clean (101) face of TiO2 in the anatase structure, surface O atom (bonded to 2 Ti; level with the surface's top heavy atom; one of 6 alike) by r²SCAN+rVV10 -> smallest bond length d(O–Ti) 1.82 Å, maximum bond distance r_max(O–Ti) 1.84 Å